First-principles data

GFN1-xTB (tight binding) predicts that a 2D form of Se2 Ti1 has an average in-plane Young's modulus of the sheet of 34.70 N/m. PET-OMat-S (machine-learned potential) predicts that a sheet of GaTe has an average in-plane Young's modulus of the sheet of 53.27 N/m. PET-OMat-S (machine-learned potential) gives a 2D form of ordered In0.5Ga0.5O an average in-plane Young's modulus of the sheet of 81.76 N/m. PBE gives a 2D form of Pt1 Te2 an average in-plane Young's modulus of the sheet of 58.04 N/m. PBEsol predicts that a sheet of GeSnF2I2 has an average in-plane Young's modulus of the sheet of 52.91 N/m. PET-OMat-S (machine-learned potential) gives a 2D form of Ge1 In2 S1 Te3 an average in-plane Young's modulus of the sheet of 75.11 N/m. PET-MAD-S 1.6+D3(BJ) (machine-learned potential) predicts that a sheet of YOCl has an average in-plane Young's modulus of the sheet of 121.6 N/m. PET-OMAD-S (machine-learned potential) predicts that a 2D form of Se1 Te1 W1 has an average in-plane Young's modulus of the sheet of 104.6 N/m.